DFT results

crystal  symmetry  theory  density of states at the Fermi level [per eV per atom]
monoclinic hafnium molybdenum sulfide Hf$_{4}$MoS  C2/m, monoclinic  DFT (r2SCAN)  0.52
monoclinic sodium manganese titanium selenide Na$_{3}$Mn$_{2}$TiSe$_{6}$  C2/m, monoclinic  DFT (r2SCAN)  0.31
La4NiPt3  Pmm2  DFT (r2SCAN)  0.74
rhombohedral BaPd$_{2}$Au intermetallic  R$\bar{3}$m, rhombohedral  DFT (r2SCAN)  0.31
tetragonal Hf$_{3}$Cu$_{5}$ intermetallic  P4/mmm, tetragonal  DFT (r2SCAN)  0.37
ScNiSn3  Cmmm  DFT (r2SCAN)  0.32
monoclinic strontium cobalt titanium oxide Sr$_{3}$Co$_{2}$TiO$_{9}$  C2, monoclinic  r2SCAN+U  0.088
WC-type VN  -  DFT (r2SCAN)  0.10
tetragonal CaYPd$_{6}$ intermetallic  P4/mmm, tetragonal  DFT (r2SCAN)  0.65
monoclinic molybdenum manganese aluminum carbide Mo$_{4}$Mn$_{2}$Al$_{3}$C$_{3}$  C2/c, monoclinic  DFT (r2SCAN)  0.49
LaEuAu2  P21/m  DFT (r2SCAN)  0.80
orthorhombic SrLaAg$_{4}$ intermetallic  Immm, orthorhombic  DFT (r2SCAN)  0.77